## ordered CdSe0.25S0.25Te0.5 (Pm)
Stillinger-Weber (force field) results
energy of mixing from Cd2STe and Cd2SeTe in the P3m1 structure: 0.190 meV/atom

## Cd6SeS2Te3 (P31m)
LAK results
remark: doubtful: it includes the strain energy of another functional's geometry
energy of mixing from Cd2STe and Cd2SeTe in the P3m1 structure: -0.799 meV/atom